DFT results

Nb in Im-3m, in tension along [110], other stresses relaxed by r2SCAN (remark: the structure may change to another form before the highest stress; past the first instability in r2SCAN) -> spacing of the Nb-Nb neighbours stretched most by the load at 15% strain in tension 3.132 Å, spacing of the Nb-Nb neighbours stretched most by the load at 17.5% strain in tension 3.178 Å, spacing of the Nb-Nb neighbours stretched most by the load at 20% strain in tension 3.223 Å, spacing of the Nb-Nb neighbours stretched most by the load at 22.5% strain in tension 3.269 Å, spacing of the Nb-Nb neighbours stretched most by the load at 25% strain in tension 3.315 Å, spacing of the Nb-Nb neighbours stretched most by the load at 27.5% strain in tension 3.362 Å